First-principles data

Ca₄As₂HBr (R3m), R3m ordered phase, 20% dissimilar pairs by r²SCAN -> configurational energy relative to the ordered R3̄m structure containing 40% unlike pairs 130.3 meV per atom
SrBi₂S₄ (R3m), R3m ordered phase, 10% dissimilar pairs by optB86b-vdW (remark: doubtful: it includes the strain energy of another functional's geometry) -> configurational energy relative to the ordered R3̄m structure containing 40% unlike pairs 102.9 meV per atom
Ca₄As₂ClI (R3m), R3m ordered phase, 10% dissimilar pairs by LDA (remark: doubtful: it includes the strain energy of another functional's geometry) -> configurational energy relative to the ordered R3̄m structure containing 40% unlike pairs 261.4 meV per atom